Formula; Symmetry; Theory; Result
monoclinic Ba3Sn2MoO9; C2/m, no. 12; r2SCAN+U; C46 11.2 GPa
orthorhombic K2CdPb; Cmcm, no. 63; r2SCAN; "C44 14.9 GPa; C55 6.6 GPa; C66 4.6 GPa"
tetragonal Hf2TiPt9; P4/mmm, no. 123; r2SCAN; "C11 379 GPa; C12 192 GPa; C13 191 GPa; C33 378 GPa; C44 139 GPa; C66 141 GPa"
Ti2Sn; Cmcm; r2SCAN; "C44 60.3 GPa; C55 97.9 GPa; C66 61.9 GPa"